DFT results

Q: What does DFT (r2SCAN) give for Ba₂Zn₃Ga₅ [Ibam]?
A: The Bader volume averaged over Ba sites is 26.0 Å^3, the Bader volume averaged over Zn sites is 19.4 Å^3 and the Bader volume averaged over Ga sites is 21.9 Å^3.

Q: What does r2SCAN shifted to the HSE06 gap give for Li₄FePo₃O₁₂ [P2]?
A: The index of refraction along c at a wavelength of 589 nm is 2.41, the refractive index along the a axis at 589 nm is 2.76 and the refractive index for 589 nm light polarised parallel to the b-axis is 2.99.

Q: What does DFT (r2SCAN) give for Sr₄PdIn [C2/c]?
A: The absolute value of the nuclear quadrupole coupling constant of indium is 205 MHz and the highest zero-field quadrupole resonance frequency of the In nuclei is 33.8 MHz.

Q: What does DFT (r2SCAN) give for NiPtAg₂ [P4mm]?
A: The minimum Ni–Pt interatomic distance is 2.56 Å, the minimum Ni–Ag interatomic distance is 2.71 Å and the nearest-neighbour Ag–Ag distance is 2.79 Å.